Computed values

Sn3Si6C (Imm2), (001) in-plane biaxial strain of +2%
functional: GGA-PBEsol
lowest optical phonon frequency at Γ (imaginary shown as negative): 54.18 cm^-1

Ga3AlSb4 (Amm2)
functional: r²SCAN
lowest optical phonon frequency at Γ (imaginary shown as negative): 45.74 cm^-1